Calculated properties

Formula  Symmetry  Method  Remark  Result
LiSrP  No. 187  GGA-PBEsol  without LO-TO splitting  highest Γ-point phonon frequency 434 1/cm
Sr₄Cl₃FAt₄  No. 121  r2SCAN+rVV10+SOC  doubtful  mh* (harmonic average over directions) 0.640 m_e